DFT results

Within r²SCAN, the Fe–S complex (Fe_Ga–S_O) in beta-gallium(III) oxide (in its lowest form at each charge) (remark: not checked against measurements) is found to have an Ω_rel at q = 0 of 12.8 Å3.
Within r²SCAN+rVV10, a C atom (bonded to H, 2 C and Mg; one of 2 alike) of intact adsorbed Mg(EtCp)2 on surface-hydroxylated (0001) α-Al2O3 (areal density of bridging OH = 15.3 nm⁻²) (coverage 0.73 per nm²) (remark: partly dissociated, with a bond stretched by over 18%) is found to have a d(C–H) of 1.09 Å, a C–C bond length of 1.43 Å, a d(C–Mg) of 2.39 Å and a height h above the top non-H atom of the adsorbate-free slab of 3.0 Å.